{"formula": "GaAlAsP", "sg": "R3m, no. 160", "case": "superlattice, 2/2 stacking", "xc": "PET-MAD-S 1.6 (machine-learned potential)", "atomic volume [Å3/atom]": 21.6}
{"formula": "In₂AlBN₄", "sg": "P3m1, no. 156", "case": "superlattice, 1/1 stacking", "xc": "PET-OMAD-S (machine-learned potential)", "atomic volume [Å3/atom]": 11.8}
{"formula": "LiSc", "sg": "P4/nmm, no. 129", "case": "superlattice, 2/2 stacking", "xc": "CHGNet 0.3.0 (machine-learned potential)", "atomic volume [Å3/atom]": 22.0}
{"formula": "ordered Si₀.₅Ge₀.₅", "sg": "Pmma, no. 51", "case": "superlattice, 4/4 stacking", "xc": "DFT-PBE", "atomic volume [Å3/atom]": 22.0}